Calculated properties

crystal; space group; system; method; remark; result
wurtzite GaN; P63mc; Fe on Ga's site next to Zn on Ga's site, charge -1, spin 5/2, about Cs symmetry, nucleus: Ga with 4 N at 1.94 to 1.95 Å, 3.19 Å from the atom with the most spin, mean of 2 alike, the lower in isotropic coupling's size of 2 such; PBEsol on HSE06 geometries; the isotropic part lacks core polarization; "isotropic hf interaction constant a of ⁶⁹Ga 9.69 MHz; anisotropic part (A∥ − a_iso)/2 of the ⁶⁹Ga hyperfine interaction 1.05 MHz"
bare wurtzite ZnO(10-10); -; ordered monolayer of the carboxylic acid C13H23F3O2 (R-COOH → RCOO* + H*, R = 12,12,12-trifluorododecyl, H* on a surface anion), 2.39 molecules per nm², 2 per cell; rev-vdW-DF2; "this kind of calculation missed its lab check; such changes were mostly too negative"; ΔWF upon coating (vacuum-level offset, band bending not included) -0.68 eV
bare W(110); -; "surface W atom (bonded to 10 W, and to Ru of the adsorbate; level with the adsorbate-free surface's top heavy atom; one of 2 alike) beside intact adsorbed RuCp2, coverage 0.88 per nm²"; RPBE ΔSCF on r2SCAN+rVV10 geometries; "its lab check passed, but had no case like this; partly dissociated, with a bond stretched by over 18%"; "W 4f7/2 core-level binding energy (CLBE, Fermi-level reference, aligned to one measured peak) 31.25 eV; ΔEB(W 4f7/2) relative to the substrate line -0.14 eV"
gaseous Re(OMe); -; name: methoxorhenium; G0W0@ωB97X-D3(BJ)//ωB97X-D3(BJ); not checked against measurements; binding energy of occupied level 13 counted down from the HOMO, degenerate levels counted once 30.6 eV
4H-SiC; P63mc; B_C-F_i associate, 4H polytype, charge -1, spin 1/2, on the quasi-cubic site of C, about Cs symmetry, nucleus: F with 3 Si at 1.88 to 1.93 Å and 1 B at 2.14 Å, part of the defect, 2.14 Å from the atom with the most spin; HSE; "this charge is never the stable one; in a test radical the isotropic part was over 25% off the all-electron value"; "a_iso(¹⁹F) 407 MHz; anisotropic hf coupling A_aniso of ¹⁹F (A∥ = A_iso + 2A_aniso) 208 MHz"
cubic Y2O3; -; Zr_Y center, 6-fold O-coordinated Y site, mean distance 2.28 Å, total magnetic moment 1 μB for q = 0 and 0 μB for q = -1, metastable configuration for q = -1; HSE; -; "generalized coordinate change ΔQ, charge states 0/-1 2.84 amu^½ Å; max. atomic displacement, 0/-1 0.14 angstrom"
HfN; Fm-3m; unsupported (100) film with a thickness of 1.13 nm, made, 5-layer slab at 300 K, current in the [001] direction; PBEsol + non-self-consistent spin-orbit coupling on rescaled r2SCAN geometries; not checked against measurements; "conductance per unit width in the ballistic limit (Fermi energy shifted by -0.2 eV) 13.2 G₀/nm; conductance per unit width in the ballistic limit (Fermi energy shifted by -0.1 eV) 13.2 G₀/nm; conductance per unit width in the ballistic limit (Fermi energy shifted by +0.1 eV) 12.8 G₀/nm; conductance per unit width in the ballistic limit (Fermi energy shifted by +0.2 eV) 13.2 G₀/nm"
Ti2AlN; P63/mmc; Cl_i center, 1 bar Cl2 atmosphere, in the absence of compound formation; r²SCAN; not checked against measurements; "log₁₀ solubility of Cl (Cl/host atomic ratio) at 100 °C -32.0; log₁₀ solubility of Cl (Cl/host atomic ratio) at 400 °C -20.1; log₁₀ solubility of Cl (Cl/host atomic ratio) at 800 °C -14.6"
F transfer from adsorbed SiF2N(CH3)2 to the Mo/Si-terminated tetragonal MoSi2(110) surface to give SiFN(CH3)2* and F*; -; -; rev-vdW-DF2; not checked against measurements; energy of reaction with all species adsorbed separately 0.63 eV
bare Ru(0001); -; "band of the symmetric stretch of H bonded to Ru and Si (mixed with the antisymmetric stretch of H bonded to Ru and Si; 2 modes per cell) at the reacting site before the step Cl* + SiH3* → SiH3Cl (earlier: SiH3Cl dissociates at its bond to Cl), 1.0 nm² cell"; rev-vdW-DF2; such values missed their lab check in r2SCAN+rVV10; intensity-weighted average harmonic wavenumber 1724 cm⁻¹
Ce-substituted rutile GeO2 (P42/mnm) ([Ce] = 2.2×10²¹ cm⁻³, 6.25% of Ge sites); -; supercell with periodic neutral dopants, lattice constants from r2SCAN for the undoped host, mmm site, no spin-orbit; LAK on r2SCAN geometries; "the same calculation in HSE06 missed its lab check; another form is close in energy, and other methods may prefer it; other states lie between the host-like edges"; theoretical ΔEg on doping (host-like band edges) 0.367 eV
α-cristobalite SiO2(101) surface with 4.9 single silanol groups per nm²; -; "band of the bend of OH bonded to Si (mixed with the Si-O stretch of OH bonded to Si; motion of the slab's own bonds; one mode per cell) at the reacting site before the step O-H* + GaMe3 → O-GaMe2* + CH4, 1.6 nm² surface cell"; rev-vdW-DF2; not checked against measurements; IR intensity per cell from the dynamic dipole normal to the surface 11 km/mol